Calculated properties

Task: estimate the r²SCAN with semicore states result for amorphous In-Ga oxide (In:Ga = 3:1) (defect-free) (remark: such values missed their lab check; a learned potential made the glass).
Answer: mean size of the quadrupole coupling C_Q of ¹⁷O (mean over 4 quenched samples) 3.56 MHz, mean size of the quadrupole coupling C_Q of ¹⁷O (lowest of 4 quenched samples) 3.40 MHz, mean size of the quadrupole coupling C_Q of ¹⁷O (highest of 4 quenched samples) 3.67 MHz, scatter (1σ) of the mean size of the quadrupole coupling C_Q of ¹⁷O (over 4 quenched samples) 0.13 MHz, mean size of the quadrupole coupling C_Q of ⁷¹Ga (mean over 4 quenched samples) 17.7 MHz and mean size of the quadrupole coupling C_Q of ⁷¹Ga (lowest of 4 quenched samples) 16.4 MHz

Q: What does r²SCAN+rVV10//rev-vdW-DF2 give for the reaction CN* → C* + N* on Ru/Si-terminated CsCl-type RuSi(110) (remark: not checked against measurements)?
A: The reaction energy (each species adsorbed separately) is 0.19 eV.

Q: What does ωB97X-D3(BJ) give for the gas-phase abstraction Rh(cod)Cp + CH3 → Rh(cyclo[CH2CH2CHCHCH2CHCHCH])Cp + CH4 (cod: 1,5-cyclooctadiene)?
A: The C-H distance (reacting bond in the first reactant) is 1.10 Å, the C-H Mayer bond order (reacting bond in the first reactant) is 0.93, the Hirshfeld charge on the Rh in the first reactant is 0.35 e and the Hirshfeld charge on the C at the reaction site in the first reactant is -0.08 e.

Q: What does r²SCAN+rVV10 give for the reaction Al-O + H2O → Al-OH + H-O of one molecule with one Al-O bond in HfAl2O5 glass (at one 1.75 Å bond picked as typical, with the attacked Al bonded to 4 O, and the leaving O to 1 Al and 2 Hf at angles of 96° and 126° to the bond, with the molecule beside it, before it reacts) (remark: a learned potential made the glass; other bonds change too)?
A: The Bader charge of the attacked Al is 2.51 e, the Bader charge of the leaving O is -1.39 e, the Bader charge of the molecule's O is -1.40 e and the Bader charge of the transferred H is 0.67 e.

Q: What does B2GP-PLYP-D3(BJ)//ωB97X-D3(BJ) give for Cl-atom loss on electron ionization of gaseous AlCl(OH)2 (products: Al(OH)2⁺ + Cl + 2 e⁻) (remark: not checked against measurements; a structure keeps a stray imaginary mode)?
A: The thermochemical threshold energy at 0 K is 12.27 eV.

Q: What does PBE0-D3(BJ)//ωB97X-D3(BJ) give for gaseous IrCl3⁺ (doublet, cation of: iridium trichloride) (remark: a ground state's spin is unsure)?
A: The electronic energy of the quartet relative to the doublet is 0.02 eV.

Q: What does r²SCAN+rVV10 give for a Mo atom occupying a Ga lattice site (Mo(Ga)) in zincblende GaSb (remark: the spin is unsure)?
A: The unpaired electrons (charge +1) is 2, the unpaired electrons (charge 0) is 3, the local moment on the Mo atom (charge +1, in its PAW sphere) is 1.90 μB and the local moment on the Mo atom (charge 0, in its PAW sphere) is 2.35 μB.

Q: What does r²SCAN+rVV10 give for the band of the Ge-H stretch of GeH bonded to Ge and two Si (one mode per cell) at the reacting site after the step Si2H6(g) → Si2H5* + H* (at two bonded surface atoms (bare Ge and bare Ge)) on otherwise H-saturated Si(110) surface (computational cell 1.3 nm² in area) (remark: the product may have lower forms)?
A: The mean length of the stretching bonds is 1.542 Å and the Cartesian force constant between the bond's two atoms (along the bond) is 14.7 eV/Å².

Task: estimate the rev-vdW-DF2 result for HCl adsorbed on Ru(0001) precovered with 7.9 Cl per nm² (1.02 nm² cell).
Answer: net Bader charge on the adsorbate -0.02 e, work function change on adsorption 0.42 eV and highest harmonic wavenumber of the adsorbate 2675 cm-1

Q: What does optB88-vdW//rev-vdW-DF2 give for Ni(CH3CH(CH3)NC(CH2)NCH(CH3)CH3) adsorbed on Ni/Si-terminated NiSi(111) (remark: the same calculation in rev-vdW-DF2 missed its lab check)?
A: The formation energy (against Ni(s), CH4(g), NH3(g) and H2(g)) is 4.66 eV.

Task: estimate the binary-encounter-Bethe (BEB) theory on Hartree-Fock orbitals with an ωB97M-V threshold result for gaseous AlCl2(OtBu) (name: (tert-butoxo)dichloroaluminium) (remark: not checked against measurements).
Answer: total electron-impact ionization cross section at 12 eV 0.284 Å², total electron-impact ionization cross section at 15 eV 1.76 Å², total electron-impact ionization cross section at 20 eV 6.32 Å², total electron-impact ionization cross section at 30 eV 13.0 Å², total electron-impact ionization cross section at 50 eV 18.7 Å² and total electron-impact ionization cross section at 70 eV 20.0 Å²

Task: estimate the r²SCAN+rVV10 result for oxygen vacancy near the a-Al2O3/a-InGaZnO4 interface (2.4 Å into the amorphous InGaZnO4 from interface 1, total charge 0, reaction: the O vacancy + H2 → 2 H on its cations) (remark: one path at one site in one model; the H2 is bound to the site; may include a change elsewhere in the stack; the start is hardly a minimum; the reactants have a lower arrangement; not checked against measurements).
Answer: forward barrier 0.01 eV and reaction energy (final less initial state) -1.51 eV

Task: estimate the r²SCAN result for an O atom (bonded to 2 Ga and 1 Zn; 2.87 Å from the defect) at interstitial H (charge -1; as a hydroxyl; nearest metals Ga at 2.4 Å, Zn at 2.5 Å, Zn at 2.5 Å, Zn at 2.7 Å and Ga at 2.7 Å) in a-InGaZnO (In:Ga:Zn = 1:3:2) (remark: not checked against measurements; a learned potential made the glass; metals trap two of the electrons, and in HSE06 such forms are almost never as stable as charge +1; includes a lasting rearrangement of the glass; without the cell's charged background, about 0.2 eV higher per unit of positive charge; with the core hole its sign may differ).
Answer: initial-state O 1s binding-energy shift (relative to its element's mean in the defect-free film) 0.04 eV and initial-state O 1s binding-energy shift (relative to the same atom without the defect) -0.01 eV

Q: What does rev-vdW-DF2 give for CoH(PF2)(PF3)* → CoH(PF3)* + PF2* on Al/Co-terminated CoAl(110) (remark: this method missed its lab check)?
A: The activation barrier from the adsorbed reactant is 0.81 eV.

Task: estimate the ωB97M-V//r²SCAN+rVV10 result for the etch step (*O)Si(CH3)3 + COF2(g) → (*O)SiF(CH3)2 + CH3(COF)(g) (COF2 replacing CH3) on silylated alpha-cristobalite SiO2 (101) surface, 2.4 O-SiMe3 and 2.4 OH per square nanometer (periodic surface cell, 1.63 nm² in area) (remark: not checked against measurements).
Answer: adsorption energy before reaction (negative if bound) -0.34 eV, reaction energy (from the separated reactants to the separated products) -1.92 eV, reaction energy (from the separated reactants to the separated products, at the best site found) -2.19 eV and reaction energy (from the separated reactants to the adsorbed products, before desorption) -2.55 eV

Q: What does r²SCAN+rVV10 give for antipolar orthorhombic ZrO2 (Pbca) with 3.12 cat.% Ga, 3.12 cat.% Sc and charge-compensating oxygen vacancies (1.56% of O sites) (zero stress, one Zr30GaScO63 special quasirandom structure (SQS)) (remark: not checked against measurements)?
A: The shortest edge of the pseudocubic cell is 5.028 Å, the middle edge of the pseudocubic cell is 5.085 Å and the longest edge of the pseudocubic cell is 5.246 Å.